First-principles data

formula & symmetry & case & method & ²⁷Al quadrupolar coupling constant [MHz] & spin-up minus spin-down electron count in the atom's Voronoi cell [electrons] \\
\hline
2H-aluminum nitride & - & pair made of an Y atom occupying an Al lattice site and a Be atom occupying an Al lattice site, charge 0, spin 1/2, about C1 symmetry, nucleus: Al with 4 N at 1.88 to 1.90 Å, 4.37 Å from the atom with the most spin & DD-PBE0 on HSE06 geometries & -1.48 & 0.014 \\
θ-alumina & C2/m & pair made of a N atom occupying an O lattice site and a Ga atom occupying an Al lattice site, charge 0, spin 1/2, on the Al site with 4 O at a mean 1.77 Å and the O site with 3 Al at a mean 1.79 Å, about C1 symmetry, nucleus: Al with 5 O at 1.88 to 2.02 Å and 1 N at 1.90 Å, 1.9 Å from the atom with the most spin & DD-PBE0 on HSE06 geometries & -7.80 & -0.002 \\